Calculated properties

YRhTe in F-43m was studied in rSCAN, where its ΔH_f equals -1.26 eV atom⁻¹.
ordered Si0.5Ge0.25Sn0.25 in Fmm2 (at 1 GPa) was studied in TASK, where its computed minimum direct energy gap equals 0.666 eV.
Mn3Cu in Pm-3m was studied in optB86b-vdW, where its ΔH_f equals 0.22 eV atom⁻¹.
Within HSE06, HfPdNiAl in P63mc is found to have a V/N of 15.6 Å³/atom.
Within HSE06, D022 NbAl3 (-1.6% biaxial strain in the (110) plane) is found to have a computed E_gap of 0.00 eV. Measurements on unstrained NbAl3 (tI8 (Al3Ti type), I4/mmm) find a band gap of 0 eV (a metal, no gap).
Within r2SCAN50, Ag2InAlS2Se2 in P1 is found to have a V/N of 24.2 Å³/atom.
BaPbSSe in R3m was studied in PBEsol, where its static ε_r equals 29.0.
Mg3HfPd4 in P4/mmm was studied in r2SCAN, where its ΔH_f equals -0.71 eV atom⁻¹.
Hf5Ni3 in P4/mmm was studied in PET-OMat-S (machine-learned potential) (remark: without LO-TO splitting), where its maximum zone-center phonon frequency (no LO-TO splitting) equals 152 1/cm.
SrMgCo2Si2 in P-3m1 was studied in r2SCAN+SOC, where its magnetic moment equals 0.18 μB per atom.
In4AlGaP2As4 in Cm (-0.75% biaxial strain in the (001) plane) was studied in PBEsol, where its strain energy per atom equals 1.228 meV atom⁻¹ and its ⟨σ_∥⟩ (tension positive) equals -1.042 GPa.
ZrPd2Au in I4/mmm was studied in LDA, where its softest optical mode frequency at q = 0 (negative if unstable) equals 127.3 1/cm.
Na2InAlSeS3 in P1 was studied in PET-OMat-S (machine-learned potential) (remark: without LO-TO splitting), where its maximum zone-center phonon frequency (no LO-TO splitting) equals 424 1/cm.
Within r2SCAN, ZrAgGa2 in P4/mmm is found to have an a-axis lattice constant of 4.209 angstrom, a lattice parameter c of 3.953 angstrom, a mass per unit volume of 8.027 g/cc, a ⟨d_NN⟩ of 2.887 angstrom, a shortest Ag–X distance (X in the first shell) of 2.887 angstrom and a longest Ag bond length in the first coordination shell of 2.976 angstrom.
Within LDA, Al2B in P-3m1 (on the lattice of Al2C) is found to have a computed E_gap of 0.00 eV.
Na2MgZnSTe2 in Cm was studied in r2SCAN, where its static ε_r equals 12.2.
AuZn2Al6 in P-62m was studied in HSE06, where its softest optical mode frequency at q = 0 (negative if unstable) equals 80.34 1/cm.
Pb4Ta2O9 in P63/m was studied in PBEsol, where its ΔH_f equals -1.93 eV atom⁻¹.
Within r2SCAN-L, HfTaGe in Ima2 is found to have an electronic density of states near the Fermi level (within about 0.2 eV) of 0.484 states/eV per atom.
Within LDA, Sc3ZnS in Pm-3m is found to have a V/N of 20.6 Å³/atom.
AlBN2 in P-4m2 was studied in B1WC, where its computed E_gap equals 4.29 eV.
Mo3Ru2Ni in P-6m2 was studied in PBEsol, where its ΔH_f equals 0.09 eV atom⁻¹.
Within PET-OMat-S (machine-learned potential), Ru2Si in P-62m (on the lattice of Co2Si) (remark: without LO-TO splitting) is found to have a maximum zone-center phonon frequency (no LO-TO splitting) of 629 1/cm.
Within r2SCAN, δ-WC (-1.5% biaxial strain in the (11-20) plane) is found to have a softest optical mode frequency at q = 0 (negative if unstable) of 608.1 1/cm.
Within PBEsol, K4HCl2Br in P2/m is found to have a ΔH_f of -1.49 eV atom⁻¹.
Within PBEsol+SOC, LaIrCoO6 in P312 (remark: doubtful) is found to have an electronic density of states near the Fermi level (within about 0.2 eV) of 0.516 states/eV per atom, a highest spin magnetic moment among all atomic sites of 0.631 μB and a magnitude of the largest atomic orbital magnetic moment of 0.096 μB.
Within r2SCAN, ScMnCuPt in F-43m is found to have a softest optical mode frequency at q = 0 (negative if unstable) of 93.26 1/cm.
Within PBEsol, Ni5Ge in Cmmm (on the lattice of Ni5Si) is found to have a magnetic moment of 0.03 μB per atom.
HfMoN2 in Pmmn was studied in LDA (VWN), where its electronic density of states near the Fermi level (within about 0.2 eV) equals 0.526 states/eV per atom.
BaSn3Pd in I4mm was studied in r2SCAN+D3(BJ)-ATM, where its ΔH_f equals -0.70 eV atom⁻¹.
Cd2Ni3Si in R-3m (on the lattice of Mg2Ni3Si) was studied in LDA, where its electronic density of states near the Fermi level (within about 0.2 eV) equals 0.382 states/eV per atom.
Within rVV10, AgMg4Zn in Cmmm (remark: doubtful: the cell and its end members may not have kept one structure) is found to have a ΔH_mix relative to AgZn5 (P-62m) and AgMg5 (P-62m) of -36.36 meV atom⁻¹.